Calculated properties

GaAs [F-43m], Cd on Ga's site at the As core of the 90° Shockley partial, Burgers vector 1/6⟨112⟩, line along ⟨110⟩, glide plane (111), core structure: glide set, with the double-period reconstruction, one defect per 16.0 Å of line by r2SCAN -> distance between cadmium and its closest atom in the bulk, charge -1 2.58 angstrom, Lowdin charge of Cd, bulk defect in charge state -1 1.29 e